First-principles data

- La$_3$Te$_2$S (No. 164), neutral lanthanum interstitial, 24-atom supercell, elemental reference states: DFT (r2SCAN) defect formation energy 3.86 eV
- Nb$_3$V$_3$Mo$_6$Si$_4$ (niobium vanadium molybdenum silicide) (No. 1): DFT (r2SCAN) density 7.966 g/cm³, mean distance to the nearest neighbour 2.493 Å, lattice constant a 6.888 Å, lattice constant b 6.890 Å, lattice constant c 6.914 Å, mean distance from V to its 14 nearest neighbours 2.831 Å